Computed values

HSEsol gives BaCo2Ge2 (I4/mmm) a volume of 18.7 Å³/atom.

PBEsol gives Sc₂GaCu₃O₆ (C2/m) (remark: doubtful: it relaxed to a cell whose proportions differ from the given one's by over 8%) a hole effective mass (harmonic mean over directions) of 2.779 m_e, a modulus of rigidity (Hill average) of 48.17 GPa, a Hill-averaged Young's modulus of 130.7 GPa, an ω_max(Γ) of the simulation cell of 692.6 cm^-1, an enthalpy of mixing ΔH_mix from the R-3m end members ScCuO₂ and GaCuO₂ of 27.69 meV/atom and a νH of 0.357.

HSE06 gives YScIn₂N₄ (P4mm) (+2% biaxial strain in the (001) plane, other dimensions held) a lowest optical phonon frequency at Γ (imaginary shown as negative) of 39.54 cm^-1.

r2SCAN predicts that Ga₃AlN₃P (P3m1) has a ρ of 4.919 g/cc, a mean NN distance of 1.979 Å, a lattice parameter a of 3.315 Å, a c lattice constant of 10.97 Å and a d_avg (Ga site to first-shell neighbours) of 2.050 Å.

r2SCAN gives CsLiZnTe₂ (I-4m2) a lowest optical phonon frequency at Γ (imaginary shown as negative) of 52.77 cm^-1, a mean κ_lat (T = 300 K) of 1.498 W m-1 K-1, a lattice contribution to the thermal conductivity normal to the c axis at room temperature of 1.816 W m-1 K-1, a lattice thermal conductivity in the c direction at room temperature of 0.861 W m-1 K-1 and an orientation-averaged phonon thermal conductivity at room temperature for isotopically pure material of 1.530 W m-1 K-1.

DD-r2SCANH predicts that orthorhombic InVO₄ (+0.8% uniaxial strain along [100]) has a calculated bandgap energy of 5.85 eV.

rVV10 predicts that HfZr₄Se₁₀ (P-3m1) (+1% uniaxial strain along [11-20]) has a lowest optical phonon frequency at Γ (imaginary shown as negative) of 13.70 cm^-1.

PET-OMat-S (machine-learned potential) predicts that CdZn7S5Se3 (P3m1) has an elastic tensor component C44 of 24.34 GPa, a νH of 0.299, a polycrystalline P-wave velocity of 4.668 km/s, a vt (polycrystal) of 2.501 km/s and a Debye temperature derived from elastic moduli of 296.0 K.

SCAN predicts that Ni₂AuGa (P4/mmm) has a volume of 12.6 Å³/atom.

HSE06 predicts that CsK₃Zn₂Se₄ (Cm) has an electron band mass of 0.26 m_e.

rSCAN gives RhAg (P-3m1) a volume of 15.5 Å³/atom.

r2SCAN+D3(BJ) predicts that RbNa2SbO4 (I-42m) (+3% biaxial strain in the (001) plane, other dimensions held) (remark: without LO-TO splitting) has a highest phonon wavenumber at q = 0 (without LO–TO splitting) of 705 cm^-1.

rigid-ion Morse (force field) gives Mg₂SnGeO₆ (C2/m) (remark: without LO-TO splitting) a highest phonon wavenumber at q = 0 (without LO–TO splitting) of 828 cm^-1.

HISS predicts that Ba₆Sn₂PbGe₃ (C2) has a density of electronic states g(E) within roughly 0.4 eV on either side of the Fermi level of 0.274 states/eV per atom.

HSE06 predicts that Ag₂HgSnSTe₃ (Cm) (at 6 GPa) has a volume of 27.5 Å³/atom.

PBEsol predicts that AuGeAs₂ (C2/m) (at 20 GPa) has a lowest optical phonon frequency at Γ (imaginary shown as negative) of 55.09 cm^-1.